Computed values

Calculations on TiZrSn2O6 (R3m) with DFT (PBEsol) yield an elastic modulus C13 of 69.99 GPa, an elastic modulus C33 of 159.0 GPa, an elastic modulus C44 of 29.89 GPa, a Poisson's ratio (Voigt–Reuss–Hill average) of 0.344, a longitudinal sound speed in the polycrystalline material of 5.514 km s⁻¹ and a v_t (polycrystal) of 2.687 km s⁻¹. With DFT (PBEsol), we obtain for InScLi2O4 (I-4m2) an elastic modulus C13 of 76.92 GPa, an elastic modulus C33 of 86.19 GPa, an elastic modulus C44 of 79.48 GPa, a Poisson's ratio (Voigt–Reuss–Hill average) of 0.256, a longitudinal sound speed in the polycrystalline material of 6.364 km s⁻¹ and a v_t (polycrystal) of 3.644 km s⁻¹. With DFT (PBEsol), we obtain for HfSiC2 (P3m1) an elastic modulus C13 of 133.3 GPa, an elastic modulus C33 of 237.8 GPa, an elastic modulus C44 of 45.29 GPa, a Poisson's ratio (Voigt–Reuss–Hill average) of 0.338, a longitudinal sound speed in the polycrystalline material of 5.887 km s⁻¹ and a v_t (polycrystal) of 2.912 km s⁻¹. With DFT (PBEsol), we obtain for Mg2Cd2HgS5 (R3m) an elastic modulus C13 of 42.41 GPa, an elastic modulus C33 of 93.10 GPa and an elastic modulus C44 of 15.03 GPa. Calculations on Sn2GeSi (P-4m2) with LAK yield an elastic modulus C13 of 34.78 GPa, an elastic modulus C33 of 92.80 GPa, an elastic modulus C44 of 48.67 GPa, a Poisson's ratio (Voigt–Reuss–Hill average) of 0.205 and a theoretical Vickers hardness (H_v, empirical model) of 5.982 GPa. With PBE+D3(BJ), we obtain for InGaSe2 (R3m) an elastic modulus C13 of 11.96 GPa, an elastic modulus C33 of 35.70 GPa and an elastic modulus C44 of 11.02 GPa. With PBE+D3(BJ), we obtain for InGaSeTe (P3m1) an elastic modulus C13 of 12.82 GPa, an elastic modulus C33 of 35.25 GPa and an elastic modulus C44 of 11.81 GPa. With DFT-LDA, we obtain for BiSbI6 (P312) an elastic modulus C13 of 10.84 GPa, an elastic modulus C33 of 27.15 GPa and an elastic modulus C44 of 8.14 GPa. Calculations on Al2InSc2N5 (R3m) with DFT-LDA yield an elastic modulus C13 of 103.7 GPa, an elastic modulus C33 of 488.2 GPa, an elastic modulus C44 of 129.1 GPa and a Poisson's ratio (Voigt–Reuss–Hill average) of 0.241. With DFT (PBEsol), we obtain for Ni2SSe (P-6m2) an elastic modulus C13 of 112.7 GPa, an elastic modulus C33 of 212.7 GPa and an elastic modulus C44 of 6.75 GPa. Calculations on TlLuAsCl (R3m) with PBE+D3(BJ) yield an elastic modulus C13 of 10.46 GPa, an elastic modulus C33 of 26.36 GPa, an elastic modulus C44 of 6.97 GPa and a Poisson's ratio (Voigt–Reuss–Hill average) of 0.260. Calculations on NbLiS3 (R-3) with DFT (PBEsol) yield an elastic modulus C13 of 24.16 GPa, an elastic modulus C33 of 59.82 GPa, an elastic modulus C44 of 21.40 GPa, a Poisson's ratio (Voigt–Reuss–Hill average) of 0.261, a longitudinal sound speed in the polycrystalline material of 4.667 km s⁻¹ and a v_t (polycrystal) of 2.655 km s⁻¹. Calculations on Al2Ga3ScN6 (P3m1) with DFT (PBE) yield an elastic modulus C13 of 92.63 GPa, an elastic modulus C33 of 322.6 GPa, an elastic modulus C44 of 64.98 GPa and a Poisson's ratio (Voigt–Reuss–Hill average) of 0.283. Calculations on CdPbF4 (R-3m) with DFT (PBE) yield an elastic modulus C13 of 66.89 GPa, an elastic modulus C33 of 115.8 GPa, an elastic modulus C44 of 31.86 GPa and a Poisson's ratio (Voigt–Reuss–Hill average) of 0.385. Calculations on CdZn3S2Se2 (P3m1) with DFT (PBEsol) yield an elastic modulus C13 of 41.86 GPa, an elastic modulus C33 of 129.0 GPa and an elastic modulus C44 of 20.68 GPa. With DFT (PBE), we obtain for ZrSiC2 (P63mc) an elastic modulus C13 of 114.9 GPa, an elastic modulus C33 of 245.5 GPa and an elastic modulus C44 of 21.66 GPa. Calculations on TiWSi2 (P-6m2) with DFT (PBE) yield an elastic modulus C13 of 147.5 GPa, an elastic modulus C33 of 325.2 GPa, an elastic modulus C44 of 135.3 GPa, a Poisson's ratio (Voigt–Reuss–Hill average) of 0.292, a longitudinal sound speed in the polycrystalline material of 5.929 km s⁻¹ and a v_t (polycrystal) of 3.215 km s⁻¹. Calculations on Al2Ga2InP5 (R3m) with DFT (PBEsol) yield an elastic modulus C13 of 42.73 GPa, an elastic modulus C33 of 163.0 GPa and an elastic modulus C44 of 39.10 GPa. Calculations on AlGa5P4As2 (P3m1) with DFT (PBEsol) yield an elastic modulus C13 of 34.94 GPa, an elastic modulus C33 of 176.4 GPa, an elastic modulus C44 of 38.13 GPa, a Poisson's ratio (Voigt–Reuss–Hill average) of 0.251 and a theoretical Vickers hardness (H_v, empirical model) of 7.185 GPa. Calculations on PbLi4Se2I2 (P4/mmm) with DFT (PBE) yield an elastic modulus C13 of 14.17 GPa, an elastic modulus C33 of 33.10 GPa, an elastic modulus C44 of 8.50 GPa and a Poisson's ratio (Voigt–Reuss–Hill average) of 0.288. With DFT (PBE), we obtain for InGaAlP3 (P3m1) an elastic modulus C13 of 36.23 GPa, an elastic modulus C33 of 148.3 GPa and an elastic modulus C44 of 36.70 GPa. Calculations on Mg2SnSiN4 (I-4) with DFT (PBE) yield an elastic modulus C13 of 122.1 GPa, an elastic modulus C33 of 182.9 GPa and an elastic modulus C44 of 122.2 GPa. With DFT (PBEsol), we obtain for MgZn5O6 (P31m) an elastic modulus C13 of 108.4 GPa, an elastic modulus C33 of 208.2 GPa and an elastic modulus C44 of 37.25 GPa. With DFT-LDA, we obtain for Zn2Hg2Se2TeS (R3m) (remark: doubtful) an elastic modulus C13 of 51.77 GPa, an elastic modulus C33 of 105.8 GPa and an elastic modulus C44 of 13.34 GPa.